PtPd4Y [C2/m] | DFT (r2SCAN) | plasma frequency: 4.43 eV | rms Fermi velocity: 5.63 ×10⁵ m/s | resistivity times mean free path: 15.3 ×10⁻¹⁶ Ω m² | lowest plasma frequency: 3.78 eV | highest plasma frequency: 4.89 eV | resistivity times mean free path along best axis: 13.0 ×10⁻¹⁶ Ω m²
Sc5Zr [Amm2] | DFT (r2SCAN) | plasma frequency: 2.06 eV | rms Fermi velocity: 1.90 ×10⁵ m/s | resistivity times mean free path: 23.1 ×10⁻¹⁶ Ω m² | lowest plasma frequency: 1.38 eV | highest plasma frequency: 2.42 eV | resistivity times mean free path along best axis: 16.7 ×10⁻¹⁶ Ω m²
IrLa6S5 [C2/m] | r2SCAN+rVV10 | plasma frequency: 1.97 eV | rms Fermi velocity: 2.50 ×10⁵ m/s | resistivity times mean free path: 33.5 ×10⁻¹⁶ Ω m² | lowest plasma frequency: 1.86 eV | highest plasma frequency: 2.16 eV | resistivity times mean free path along best axis: 28.6 ×10⁻¹⁶ Ω m²
Ti4Co3Ir [R-3m] | DFT (r2SCAN) | plasma frequency: 3.47 eV | rms Fermi velocity: 3.07 ×10⁵ m/s | resistivity times mean free path: 13.8 ×10⁻¹⁶ Ω m² | lowest plasma frequency: 3.43 eV | highest plasma frequency: 3.56 eV | resistivity times mean free path along best axis: 13.5 ×10⁻¹⁶ Ω m²